[rev-vdW-DF2] reaction HfHCpN* → HfH(Cp)* + N* on Hf/N-terminated HfN(100): Hf-N separation at the saddle point for the dissociating bond = 3.02 Å, ν_imag of the transition state (magnitude, slab frozen) = 25 1/cm, total net Bader charge of the adsorbed species in the TS geometry = -1.12 e, zero-point energy contribution to the forward activation barrier = -0.01 eV